DFT results

Calculations on Ga2GeTe2 [R3m] (temperature: 600, bands: hse06, carriers: electrons, doping: 19) with phonons at Γ and the response to a field (r2SCAN+rVV10) yield a static permittivity entered in the AMSET transport calculation of 11.1 and an effective polar phonon energy of 24 meV.